DFT results

Q: What does r²SCAN give for Zr3O3N2 in C2?
A: The D_calc is 5.03 g/cm^3, the signed distance to the hull of all other phases (positive above) is 61 meV per atom and the cohesive energy per atom is 7.25 eV/atom.

Task: estimate the r²SCAN result for BiSbO2S in P21.
Answer: D_calc 5.94 g/cm^3, signed distance to the hull of all other phases (positive above) 21 meV per atom and cohesive energy per atom 3.75 eV/atom